Calculations on Ti₄TaCrB₄ in P3m1 with PET-OMat-S (machine-learned potential) (remark: without LO-TO splitting) yield a top optical phonon of 636 cm⁻¹. With HSE06+BSE, we obtain for InSbP₂O₈ in C2/m a binding energy of the lowest direct exciton of 0.792 eV, a reflectance at 589 nm of 10.13 % and a refractive index at 589 nm of 1.934. Calculations on KTlGe2H6 in Pm with Hartree-Fock yield a computed smallest direct gap of 8.046 eV. Calculations on La₂Hf₂O₅Se₂ in I4/mmm (biaxial ε_∥ = +0.75%, (001) plane) with r2SCAN yield a hole mass (harmonic mean over directions) of 0.593 m_e, an energy relative to the unstrained cell of 1.319 meV/atom and a mean in-plane stress, positive in tension of 1.621 GPa.